Q: What does GGA-PBEsol give for wurtzite-type AlN with beryllium substituted on 4.17% and germanium on 4.17% of the cation sites (stress-free, one quasi-random Al44Be2Ge2N48 cell) (remark: not checked against measurements)?
A: The unit-cell edge length a is 3.103 Å and the unit-cell dimension along the c axis is 4.972 Å.